Computed values

RbLaW2O8 (C2/m), S substituting for O (site 4 of 5), 1 in 16 / DD-RSH-CAM / calculated widest gap in the density of states around E_F: 4.971 eV / calculated E_LUMO − E_HOMO: 4.971 eV
Cs2LiMnO4 (Cmc21), substitutional Re impurity at the Mn site, 1 in every 4 substituted / r²SCAN+rVV10 / calculated widest gap in the density of states around E_F: 1.327 eV / calculated E_LUMO − E_HOMO: 1.327 eV